Computed values

Crystal & Symmetry & Functional & Result \\
\hline
SrAuAs & P6_3/mmc & r²SCAN+rVV10 & rigidity modulus 38 GPa; E 96 GPa \\
Sr2Lu2O5 & Pbam & r2SCAN & volume per atom 15.1 A^3/atom \\